First-principles data

ReFeCoGe (space group F-43m, No. 216) by MACE-MPA-0 (machine-learned potential) -> ΔHf 0.21 eV atom⁻¹
PtCu3Al3 (space group R3m, No. 160) by PET-MAD-S 1.6 (machine-learned potential) -> ΔHf -0.17 eV atom⁻¹